Simulation summary

MFM capacitor at V = 0 (film: Pca21 Hf0.5Zr0.5O2 (001), both electrodes: MoN (0001) with Mo termination), 8 cation layers, ordered cation arrangement, NiAs-type MoN pseudomorphic to the film, single ferroelectric domain, abrupt junctions, P relative to centrosymmetric cubic fluorite
functional: LDA on r2SCAN+rVV10 geometries
remark: the same calculation in r2SCAN+rVV10 missed its lab check; the electrode is strained by up to 8.1%; includes any change in the interface's bonding
change in electron Schottky barrier height on polarization reversal (P away from minus toward the electrode): -0.70 eV

W/o-Hf0.5Zr0.5O2/W stack in short circuit ((001)-oriented Pca2_1 film, (110)-oriented metal), single-domain cation-ordered film of 6 cation layers, sharp interfaces, bcc W electrodes strained to the film lattice, P relative to cubic fluorite
functional: LDA on r2SCAN+rVV10 geometries
remark: the same calculation in r2SCAN+rVV10 missed its lab check; the film is so thin that its interfaces distort its middle; includes any change in the interface's bonding
change in electron Schottky barrier height on polarization reversal (P away from minus toward the electrode): -0.21 eV

a shorted capacitor of wurtzite AlN (0001) between Al-ended CoAl(001) electrodes, 8 cation planes thick, CsCl-type CoAl strained to fit the film, abrupt single-domain model
functional: r2SCAN+rVV10
remark: this method missed its lab check; includes any change in the interface's bonding
change in electron Schottky barrier height on polarization reversal (P away from minus toward the electrode): -1.17 eV
n-type SBH difference between polarization states (away from minus toward the electrode, scaled to large film thickness): -1.12 eV
λ_eff of the electrode/film interface: -0.037 angstrom

a shorted capacitor of tetragonal (P4mm) BaTiO3 (001) between Ir-ended IrAl(001) electrodes, 16 cation planes thick, ending in TiO2 below and BaO above, CsCl-type IrAl strained to fit the film, abrupt single-domain model, at the bottom electrode
functional: PBEsol on r2SCAN+rVV10 geometries
remark: the same calculation in r2SCAN+rVV10 missed its lab check; the electrode is strained by up to 6.2%; a band edge may be pinned at the Fermi level; carriers spilled into the film in r2SCAN+rVV10, so barriers and fields reflect a pinned band edge, not the interface; includes any change in the interface's bonding
change in electron Schottky barrier height on polarization reversal (P away from minus toward the electrode): 0.38 eV

a shorted capacitor of wurtzite GaN (0001) between C-ended TaC(111) electrodes, 8 cation planes thick, rock-salt TaC strained to fit the film, single domain
functional: r2SCAN+rVV10
remark: this method missed its lab check; an interface reacted; includes any change in the interface's bonding
change in electron Schottky barrier height on polarization reversal (P away from minus toward the electrode): -0.90 eV
n-type SBH difference between polarization states (away from minus toward the electrode, scaled to large film thickness): -0.87 eV
λ_eff of the electrode/film interface: -0.029 angstrom

a shorted capacitor of tetragonal (P4mm) BaTiO3 (001) between IrO2-ended SrIrO3(001) electrodes, 17 cation planes thick, ending in BaO, cubic perovskite SrIrO3 strained to fit the film, abrupt single-domain model
functional: spin-polarized r2SCAN+rVV10 on geometries relaxed without spin
remark: the same calculation in r2SCAN+rVV10 missed its lab check; a band edge is near the Fermi level in r2SCAN+rVV10, so carriers may spill into the film; includes any change in the interface's bonding
change in electron Schottky barrier height on polarization reversal (P away from minus toward the electrode): 0.72 eV

MFM capacitor at V = 0 (film: Pca21 ZrO2 (001), both electrodes: MoN (0001) with Mo termination), 8 cation layers thick, NiAs-type MoN strained to match the film, abrupt interfaces, single domain, polarization referenced to cubic fluorite
functional: spin-polarized r2SCAN+rVV10 on geometries relaxed without spin
remark: the same calculation in r2SCAN+rVV10 missed its lab check; the electrode is strained by up to 7.6%; includes any change in the interface's bonding
change in electron Schottky barrier height on polarization reversal (P away from minus toward the electrode): -0.66 eV

ferroelectric t-BaTiO3(001) (P4mm) between (001)-oriented iron plates with no voltage across them, BaO-terminated film of 17 cation planes, bcc Fe electrodes coherently strained to the film, sharp interfaces, monodomain
functional: PBEsol on r2SCAN+rVV10 geometries
remark: the same calculation in r2SCAN+rVV10 missed its lab check; sensitive to the k-mesh; carriers spilled into the film in r2SCAN+rVV10, so barriers and fields reflect a pinned band edge, not the interface; includes any change in the interface's bonding
change in electron Schottky barrier height on polarization reversal (P away from minus toward the electrode): 0.02 eV

(0001)-oriented wurtzite GaN between short-circuited carbon-terminated TiC(111) electrodes, 8 cation layers thick, rock-salt TiC strained to match the film, single domain
functional: r2SCAN+rVV10
remark: this method missed its lab check; an interface reacted; a band edge is near the Fermi level in r2SCAN+rVV10, so carriers may spill into the film; includes any change in the interface's bonding
change in electron Schottky barrier height on polarization reversal (P away from minus toward the electrode): -1.66 eV
n-type SBH difference between polarization states (away from minus toward the electrode, scaled to large film thickness): -1.56 eV
λ_eff of the electrode/film interface: -0.051 angstrom

wurtzite Al0.67Sc0.33N(0001) film sandwiched between two Mo(110) electrodes under short-circuit boundary conditions, 8 cation planes thick, ordered alloy with zigzag chains of the rarer cation, bcc Mo strained to fit the film, abrupt single-domain model, with 1 N added for each outermost cation at its top interface, at the bottom electrode
functional: RPBE on r2SCAN+rVV10 geometries
remark: the same calculation in r2SCAN+rVV10 missed its lab check; an electrode reconstructed; includes any change in the interface's bonding
change in electron Schottky barrier height on polarization reversal (P away from minus toward the electrode): -0.17 eV

a shorted capacitor of polar (Pca21) Hf0.5Zr0.5O2 (111) between Ru(0001) electrodes, 6 cation planes thick, ordered alloy, hcp Ru strained to fit the film, abrupt single-domain model, polarization counted from cubic fluorite, with 1/2 F added for each outermost cation at its top interface, at the top electrode
functional: PBEsol with a finer k-mesh on r2SCAN+rVV10 geometries
remark: the same calculation in r2SCAN+rVV10 missed its lab check; includes any change in the interface's bonding
change in electron Schottky barrier height on polarization reversal (P away from minus toward the electrode): -0.30 eV

a shorted capacitor of tetragonal (P4mm) PbTiO3 (001) between Pt(001) electrodes, 13 cation planes thick, ending in TiO2, fcc Pt strained to fit the film, abrupt single-domain model
functional: TASK on r2SCAN+rVV10 geometries
remark: the same calculation in r2SCAN+rVV10 missed its lab check; a band edge is near the Fermi level in r2SCAN+rVV10, so carriers may spill into the film; includes any change in the interface's bonding
change in electron Schottky barrier height on polarization reversal (P away from minus toward the electrode): 0.61 eV

short-circuited metal-ferroelectric-metal capacitor of P4mm BaTiO3(001) with SrO-terminated SrRuO3(001) as the metal, monodomain ferroelectric of 17 cation planes with TiO2 terminations, cubic-perovskite-type SrRuO3 epitaxially strained to it, atomically sharp interfaces
functional: TASK on r2SCAN+rVV10 geometries
remark: the same calculation in r2SCAN+rVV10 missed its lab check; includes any change in the interface's bonding
change in electron Schottky barrier height on polarization reversal (P away from minus toward the electrode): 0.80 eV

PbTiO3(001) thin-film capacitor (polar tetragonal P4mm phase) with Ru-terminated RuAl(001) electrodes at zero bias (short circuit), 17 cation-containing layers, PbO facing the electrodes, RuAl of CsCl type strained into registry with the film, atomically abrupt, monodomain
functional: PBEsol on r2SCAN+rVV10 geometries
remark: the same calculation in r2SCAN+rVV10 missed its lab check; the electrode is strained by up to 8.0%; includes any change in the interface's bonding
change in electron Schottky barrier height on polarization reversal (P away from minus toward the electrode): -0.13 eV

ferroelectric t-PbTiO3(001) (P4mm) between (001)-oriented palladium plates with no voltage across them, 16 cation planes thick, ending in TiO2 below and PbO above, fcc Pd strained to fit the film, abrupt single-domain model, at the top electrode
functional: PBEsol with a finer k-mesh on r2SCAN+rVV10 geometries
remark: the same calculation in r2SCAN+rVV10 missed its lab check; carriers spilled into the film in r2SCAN+rVV10, so barriers and fields reflect a pinned band edge, not the interface; includes any change in the interface's bonding
change in electron Schottky barrier height on polarization reversal (P away from minus toward the electrode): 0.71 eV

wurtzite ZnO(0001) film sandwiched between two Au(111) electrodes under short-circuit boundary conditions, 8 cation planes in the film, lattice mismatch taken up by straining the fcc gold, sharp-interface monodomain model
functional: PBEsol on r2SCAN+rVV10 geometries
remark: the same calculation in r2SCAN+rVV10 missed its lab check; an electrode reconstructed; carriers spilled into the film in r2SCAN+rVV10, so barriers and fields reflect a pinned band edge, not the interface; includes any change in the interface's bonding
change in electron Schottky barrier height on polarization reversal (P away from minus toward the electrode): 0.45 eV

short-circuited metal-ferroelectric-metal capacitor of P4mm KNbO3(001) with MoO2-terminated SrMoO3(001) as the metal, monodomain ferroelectric of 17 cation planes with KO terminations, cubic-perovskite-type SrMoO3 epitaxially strained to it, atomically sharp interfaces
functional: LDA on r2SCAN+rVV10 geometries
remark: the same calculation in r2SCAN+rVV10 missed its lab check; sensitive to the k-mesh; carriers spilled into the film in r2SCAN+rVV10, so barriers and fields reflect a pinned band edge, not the interface; includes any change in the interface's bonding
change in electron Schottky barrier height on polarization reversal (P away from minus toward the electrode): 0.40 eV

a shorted capacitor of wurtzite Al0.67Sc0.33N (0001) between Ti-ended TiB2(0001) electrodes, 8 cation planes thick, ordered alloy with zigzag chains of the rarer cation, AlB2-type TiB2 strained to fit the film, abrupt single-domain model
functional: PBEsol on r2SCAN+rVV10 geometries
remark: the same calculation in r2SCAN+rVV10 missed its lab check; the electrode is strained by up to 6.8%; sensitive to spin; includes any change in the interface's bonding
change in electron Schottky barrier height on polarization reversal (P away from minus toward the electrode): -1.02 eV

ferroelectric t-BaTiO3(001) (P4mm) between (001)-oriented platinum plates with no voltage across them, 21 cation planes thick, ending in BaO, fcc Pt strained to fit the film, abrupt single-domain model
functional: PBEsol on r2SCAN+rVV10 geometries
remark: the same calculation in r2SCAN+rVV10 missed its lab check; includes any change in the interface's bonding
change in electron Schottky barrier height on polarization reversal (P away from minus toward the electrode): -0.41 eV

MFM capacitor at V = 0 (film: Pca21 HfO2 (001), both electrodes: WN (0001) with W termination), 8 cation layers thick, NiAs-type WN strained to match the film, abrupt interfaces, single domain, polarization referenced to cubic fluorite
functional: RPBE on r2SCAN+rVV10 geometries
remark: the same calculation in r2SCAN+rVV10 missed its lab check; the electrode is strained by up to 6.7%; includes any change in the interface's bonding
change in electron Schottky barrier height on polarization reversal (P away from minus toward the electrode): -0.40 eV

a shorted capacitor of tetragonal (P4mm) BaTiO3 (001) between Co-ended CoAl(001) electrodes, 16 cation planes thick, ending in TiO2 below and BaO above, CsCl-type CoAl strained to fit the film, abrupt single-domain model, at the top electrode
functional: PBEsol with a finer k-mesh on r2SCAN+rVV10 geometries
remark: the same calculation in r2SCAN+rVV10 missed its lab check; carriers spilled into the film in r2SCAN+rVV10, so barriers and fields reflect a pinned band edge, not the interface; sensitive to spin; includes any change in the interface's bonding
change in electron Schottky barrier height on polarization reversal (P away from minus toward the electrode): 0.53 eV

a shorted capacitor of tetragonal (P4mm) BaTiO3 (001) between LaO-ended LaNiO3(001) electrodes, 17 cation planes thick, ending in TiO2, cubic perovskite LaNiO3 strained to fit the film, abrupt single-domain model
functional: PBEsol with a finer k-mesh on r2SCAN+rVV10 geometries
remark: the same calculation in r2SCAN+rVV10 missed its lab check; carriers spilled into the film in r2SCAN+rVV10, so barriers and fields reflect a pinned band edge, not the interface; includes any change in the interface's bonding
change in electron Schottky barrier height on polarization reversal (P away from minus toward the electrode): 0.68 eV

a shorted capacitor of wurtzite Al0.67Sc0.33N (0001) between SrO-ended SrNbO3(001) electrodes, 8 cation planes thick, ordered alloy with zigzag chains of the rarer cation, cubic perovskite SrNbO3 strained to fit the film, abrupt single-domain model
functional: r2SCAN+rVV10
remark: this method missed its lab check; an electrode reconstructed; carriers spilled into the film in r2SCAN+rVV10, so barriers and fields reflect a pinned band edge, not the interface; includes any change in the interface's bonding
change in electron Schottky barrier height on polarization reversal (P away from minus toward the electrode): 2.38 eV
n-type SBH difference between polarization states (away from minus toward the electrode, scaled to large film thickness): 3.40 eV
λ_eff of the electrode/film interface: 0.142 angstrom

shorted ZrO2-based FeCAP (Pca21 phase, (111) orientation) with Mo(111) electrodes, single-domain ferroelectric 6 cation planes thick, misfit taken up by straining bcc Mo, abrupt interfaces, taking P = 0 for cubic fluorite
functional: LDA on r2SCAN+rVV10 geometries
remark: the same calculation in r2SCAN+rVV10 missed its lab check; the electrode is strained by up to 6.8%; includes any change in the interface's bonding
change in electron Schottky barrier height on polarization reversal (P away from minus toward the electrode): -0.27 eV